First-principles data

compound; symmetry; system; functional; remark; density of states within about 0.2 eV of the Fermi energy [states/eV per atom]
Ca2RuGa3; P63/mmc; (10-10) surface, 14.2 Å film; r²SCAN; -; 0.546
Mg2LaZn4; I4/mmm; (100) surface, 10.4 Å film; r²SCAN+SOC; doubtful; 0.451